| formula | space group | system | method | remark | result | experiment |
|---|---|---|---|---|---|---|
| Sr₄Pd₃Ge | Pmm2, No. 25 | - | r²SCAN | - | atomic volume 28 Å³/atom | - |
| TiGeO₃ | R3̄, No. 148 | - | r2SCAN+U+rVV10 | - | theoretical density 4.05 g/cm³; ΔE vs. competing phases 119 meV per atom | - |
| Ti₅FeSb₂ | I4/mcm, No. 140 | - | r²SCAN | the magnetic order is undecided | net spin moment 0.3 μB per atom | - |
| Na3FeO3 | P21/c | - | r²SCAN | - | theoretical density 3.06 g/cm³; ΔE vs. competing phases -10 meV per atom; crystal binding energy relative to isolated atoms 4.02 eV atom⁻¹ | - |
| TeSe₂ | C2, No. 5 | - | the RPA on formation and cohesion (on r2SCAN's orbitals) | - | cohesive energy in the random-phase approximation 2.33 eV atom⁻¹; RPA formation energy -0.01 eV atom⁻¹ | - |
| KZrS₂F | P2₁/m, No. 11 | (001) surface plane | r2SCAN+rVV10 | - | VBM depth below vacuum 6.1 eV | - |
| NiGe(BO₃)₂ | R3̄, No. 148 | - | r2SCAN+U | - | E_f -2.2 eV atom⁻¹ | - |
| LaBi5O9 | Cm | - | HSE06 | - | calculated E_gap 2.7 eV | - |
| AuGaSe₂ | Cc, No. 9 | - | r2SCAN+rVV10 | - | bulk elastic modulus 35 GPa | - |
| KC3O5N4H | P-1 | - | r²SCAN | - | shear modulus G 8 GPa; elastic modulus 22 GPa | - |
| Y4InN3 | P63/mmc | - | r²SCAN | - | bulk elastic modulus 118 GPa | - |
| Al₅As₃S₃ | Pmm2, No. 25 | - | r²SCAN | - | theoretical density 3.01 g/cm³; ΔE vs. competing phases 25 meV per atom; crystal binding energy relative to isolated atoms 4.10 eV atom⁻¹ | - |
| Al(OH)3 | P212121 | - | r2SCAN+rVV10 | - | shear modulus G 97 GPa; elastic modulus 222 GPa | - |
| ZnFeO(PO₄) | Cc, No. 9 | (111) surface plane | r2SCAN+U | perhaps lowered by a distortion | surface energy σ 0.9 J m⁻² | - |
| B1 ZnO | - | - | r²SCAN | - | shear modulus G 74.6 GPa; elastic modulus 198 GPa | ZnO (P63mc): shear modulus = 45.6 GPa (polycrystal, 298 K, density 5700 kg/m3, read from graph), Young's modulus = 123 GPa |
| MnGa₂ | P1̄, No. 2 | (110) surface plane | r²SCAN | - | surface energy σ 1.0 J m⁻² | - |
| AgGa2AsSe2 | I-4m2 | - | r2SCAN+rVV10 | - | E_f -0.5 eV atom⁻¹ | - |
| SrCaMgP₂ | P3m1, No. 156 | - | HSE06 | - | calculated minimum vertical gap between the valence and conduction bands 2.53 eV; calculated Eg (with SOC) 2.29 eV | - |
| Ca₂CdN | Cmcm, No. 63 | - | r²SCAN | - | bulk elastic modulus 44 GPa | - |
| RbLiP₂O₆ | Fdd2, No. 43 | - | G0W0@r2SCAN, before the exciton | - | calculated QP gap Eg (G₀W₀, no e–h interaction) 9.10 eV | - |
| Co9Ge4B2 | I-42m | (001) surface | r²SCAN | - | surface energy σ 1.7 J m⁻² | - |
| Ca₂NCl | R3̄m, No. 166 | - | r²SCAN | - | calculated E_gap 2.7 eV | - |
| Cu₂B₂SeS₃ | C2, No. 5 | - | r²SCAN | - | bulk elastic modulus 116 GPa | - |
| BaW₂O₆ | Cmcm, No. 63 | - | HSE06 | - | theoretical density 7.95 g/cm³; ΔE vs. competing phases 80 meV per atom | - |